DFT results

RPBE run on (11-21) symmetric tilt grain boundary about [1-100] in h.c.p. Ti, uniaxial strain along the GB normal at 0 K with no lateral strain, 36-site bicrystal supercell, shortest dimension 5.1 Å, 13 Å between GBs, E_cut = 520 eV, zero strain at the clean bicrystal length, positive in tension (remark: a lower structure of the boundary may exist; the cell's two boundaries interact; not fully relaxed) finished: normal stress σ at a strain of 33% = 10.5 GPa
RPBE run on fcc Ir Σ9 (221)[1-10] symmetric tilt GB, uniaxial strain along the GB normal at 0 K with no lateral strain, 76-site bicrystal supercell, shortest dimension 5.4 Å, 13 Å between GBs, E_cut = 450 eV, zero strain at the clean bicrystal length, positive in tension (remark: not fully relaxed) finished: normal stress σ at a strain of 9.75% = 16.8 GPa, normal stress σ at a strain of 10.5% = 17.3 GPa, normal stress σ at a strain of 12% = 18.7 GPa
RPBE run on Ta substituting for Cu at the Σ5 (210)[001] symmetric tilt grain boundary in fcc Cu, one Ta atom per 0.14 nm² of boundary, pulled along its normal at 0 K with the lateral lattice held, 30-site bicrystal 3.6 Å across at its narrowest with boundaries 12 Å apart, strain counted from the clean bicrystal's length, tension positive finished: normal stress σ at a strain of 18% = 15.4 GPa, normal stress σ at a strain of 21% = 16.1 GPa, normal stress σ at a strain of 24% = 16.4 GPa, normal stress σ at a strain of 25.5% = 16.4 GPa, normal stress σ at a strain of 26.25% = 16.4 GPa
PBEsol run on fcc Ag Σ9 (221)[1-10] symmetric tilt GB, uniaxial strain along the GB normal at 0 K with no lateral strain, 80-site bicrystal supercell, shortest dimension 5.8 Å, 14 Å between GBs, E_cut = 450 eV, zero strain at the clean bicrystal length, positive in tension finished: normal stress σ at a strain of 0% = 0.1 GPa, normal stress σ at a strain of 3% = 4.1 GPa, normal stress σ at a strain of 6% = 6.7 GPa, normal stress σ at a strain of 9% = 8.7 GPa
r2SCAN run on defect-free CsCl-type NiAl, 0 K tensile loading normal to (112), laterally clamped and unsheared, slip excluded by the minimal cell, tension-positive convention finished: normal stress σ at a strain of 30% = 29.3 GPa, normal stress σ at a strain of 33% = 28.9 GPa
r2SCAN run on interstitially segregated P at the Σ3 (111)[1-10] STGB in bcc W, 1 P atom per 0.17 nm² of GB, loaded normal to the GB at 0 K, lateral dimensions fixed, 30-site bicrystal, minimum width 4.5 Å, GB spacing 14 Å, strain relative to the clean bicrystal length, tension positive (remark: not fully relaxed; a rearranged structure's, as it has already given way in part) finished: normal stress σ at a strain of 24.75% = 20.9 GPa, normal stress σ at a strain of 25.5% = 19.2 GPa, normal stress σ at a strain of 27% = 20.0 GPa
PBEsol run on the Σ11 (332)[1-10] symmetric tilt grain boundary in bcc Mo, pulled along its normal at 0 K with the lateral lattice held, 38-site bicrystal 4.5 Å across at its narrowest with boundaries 13 Å apart, 450 eV cutoff, strain counted from the clean bicrystal's length, tension positive finished: normal stress σ at a strain of 0% = -0.3 GPa, normal stress σ at a strain of 3% = 9.5 GPa, normal stress σ at a strain of 6% = 17.3 GPa, normal stress σ at a strain of 9% = 23.3 GPa, normal stress σ at a strain of 12% = 27.6 GPa, normal stress σ at a strain of 15% = 29.7 GPa
PBEsol run on fcc Au Σ9 (221)[1-10] symmetric tilt GB, uniaxial strain along the GB normal at 0 K with no lateral strain, 76-site bicrystal supercell, shortest dimension 5.8 Å, 13 Å between GBs, E_cut = 450 eV, zero strain at the clean bicrystal length, positive in tension finished: normal stress σ at a strain of 0% = 0.4 GPa, normal stress σ at a strain of 3% = 5.2 GPa, normal stress σ at a strain of 6% = 8.5 GPa, normal stress σ at a strain of 9% = 10.5 GPa, normal stress σ at a strain of 12% = 11.9 GPa, normal stress σ at a strain of 15% = 13.2 GPa
RPBE run on (103)[010] symmetric tilt grain boundary in C11b MoSi2, uniaxial strain along the GB normal at 0 K with no lateral strain, 36-site bicrystal supercell, shortest dimension 3.2 Å, 12 Å between GBs, E_cut = 450 eV, zero strain at the clean bicrystal length, positive in tension finished: normal stress σ at a strain of 0% = -0.6 GPa, normal stress σ at a strain of 3% = 10.7 GPa, normal stress σ at a strain of 6% = 18.9 GPa, normal stress σ at a strain of 9% = 24.4 GPa, normal stress σ at a strain of 12% = 28.5 GPa, normal stress σ at a strain of 13.5% = 30.0 GPa